Calculated properties

Q: What does HSE06 give for K6AgO2Cl (space group P4/mmm)?
A: The calculated band gap is 1.84 eV.

Q: What does HSE06 give for Al₄TlAs₅ (space group I4̄)?
A: The calculated band gap is 2.00 eV.

Task: estimate the r2SCANh result for Mn₂TiK₄As₄ (space group I4̄2m).
Answer: calculated band gap 1.44 eV

Task: estimate the PBE result for HfTi5Sb2 (space group P-4m2).
Answer: calculated band gap 0.00 eV